DFT results

With r2SCAN+rVV10, we obtain for the band of the rock of CH3 bonded to C (mixed with the rock of CH3 bonded to N; the highest in wavenumber of 3 such; 5 modes per cell) at the reacting site after the step O-H* + Hf(NEtMe)4 → O-Hf(NEtMe)3* + HNEtMe on hydroxylated α-cristobalite SiO₂(101) (single silanols, 4.9 OH/nm²) (1.6 nm² cell) (remark: such values missed their lab check in r2SCAN+rVV10; the product may have lower forms) a lowest harmonic frequency in the band of 1072 cm⁻¹ and a max. harmonic freq. in the band of 1096 cm⁻¹.
With r2SCAN+rVV10, we obtain for the band of the bend of SiH bonded to Ge and two Si (2 modes per cell) at the reacting site after the step SiH2Cl* → SiH* + HCl(g) (at two bonded surface atoms (Ge-SiH2Cl and Ge-H)) on otherwise H-covered Si(110) (1.3 nm² cell) (remark: the product may have lower forms) a lowest harmonic frequency in the band of 624 cm⁻¹ and a max. harmonic freq. in the band of 641 cm⁻¹.